Calculated properties

Q: What does PW91 give for IrCo (R-3m) (under biaxial strain of -1.5% in the (0001) plane) (remark: not the ground state)?
A: The density of states within about 0.2 eV of the Fermi level is 1.456 states/eV per atom, the mean Fermi velocity is 3.804 10⁵ m/s, the spin polarisation near the Fermi level is -3.01 % and the largest spin moment on one atom is 1.297 μB.

Q: What does GGA-PBEsol give for PdFe3 (Fm-3m)?
A: The density of states within about 0.2 eV of the Fermi level is 0.932 states/eV per atom, the mean Fermi velocity is 2.570 10⁵ m/s, the largest spin moment on one atom is 2.892 μB, the shear modulus (Hill average) is 61.22 GPa, the Young's modulus (Hill average) is 166.4 GPa and the elastic constant C11 is 234.5 GPa.

Task: estimate the GFN1-xTB (tight binding) result for NbPtS4 (P2/m).
Answer: density of states within about 0.2 eV of the Fermi level 0.897 states/eV per atom

Task: estimate the LDA result for Li2NbOsO6 (R3) (under biaxial strain of +1.2% in the (0001) plane).
Answer: density of states within about 0.2 eV of the Fermi level 0.568 states/eV per atom, energy relative to the unstrained cell 1.541 meV/atom and mean in-plane stress, positive in tension 2.342 GPa

Q: What does TPSS give for beta′-MgAg (under biaxial strain of +3% in the (001) plane, other dimensions fixed)?
A: The density of states within about 0.2 eV of the Fermi level is 0.288 states/eV per atom, the mean Fermi velocity is 12.47 10⁵ m/s, the energy relative to the unstrained cell is 13.66 meV/atom and the mean in-plane stress, positive in tension is 3.820 GPa.

Task: estimate the r²SCAN result for ScMoGa2 (Pmm2).
Answer: density of states within about 0.2 eV of the Fermi level 0.591 states/eV per atom and mean Fermi velocity 3.400 10⁵ m/s

Q: What does GGA-PBEsol give for SiSb (P-6m2)?
A: The density of states within about 0.2 eV of the Fermi level is 0.501 states/eV per atom and the mean Fermi velocity is 12.84 10⁵ m/s.

Q: What does LAK give for A15 Mo3Ge (at the lattice parameters of Mo3Si)?
A: The density of states within about 0.2 eV of the Fermi level is 0.478 states/eV per atom.

Q: What does LAK give for CuNiCl4 (Cmmm)?
A: The density of states within about 0.2 eV of the Fermi level is 0.637 states/eV per atom, the spin polarisation near the Fermi level is 50.19 % and the largest spin moment on one atom is 1.483 μB.

Q: What does WC give for tetragonal WSi2 (I4/mmm) (-3.6% biaxial strain in the (001) plane, other dimensions held)?
A: The density of states within about 0.2 eV of the Fermi level is 0.092 states/eV per atom, the energy relative to the unstrained cell is 66.87 meV/atom and the mean in-plane stress, positive in tension is -24.00 GPa.

Q: What does LAK give for TeSe (P4/mmm) (uniaxially strained by -2.25% along [110], zero transverse strain)?
A: The density of states within about 0.2 eV of the Fermi level is 0.542 states/eV per atom and the mean Fermi velocity is 14.02 10⁵ m/s.

Q: What does revTPSS give for SrIn2 (P63/mmc)?
A: The density of states within about 0.2 eV of the Fermi level is 0.173 states/eV per atom.

Q: What does r²SCAN give for NbSiC2 (P-4m2)?
A: The density of states within about 0.2 eV of the Fermi level is 0.662 states/eV per atom and the mean Fermi velocity is 3.479 10⁵ m/s.

Q: What does revPBE give for TaZr3C4 (P-6m2) (remark: doubtful)?
A: The density of states within about 0.2 eV of the Fermi level is 0.239 states/eV per atom.

Q: What does GGA-PBE give for β-WP2 (under biaxial strain of +0.5% in the (100) plane)?
A: The density of states within about 0.2 eV of the Fermi level is 0.185 states/eV per atom, the energy relative to the unstrained cell is 0.955 meV/atom and the mean in-plane stress, positive in tension is 2.024 GPa.

Task: estimate the r²SCAN result for WCrO6 (Pmm2).
Answer: density of states within about 0.2 eV of the Fermi level 0.160 states/eV per atom